Calculated properties

YSc₄In₃N₈ (space group C2/m), P atom occupying a N lattice site (next to 2 In, 2 Sc and 2 Y), 1-in-16 replacement; MS0 (remark: doubtful: it includes the strain energy of another functional's geometry); substitution energy E_sub 2.90 eV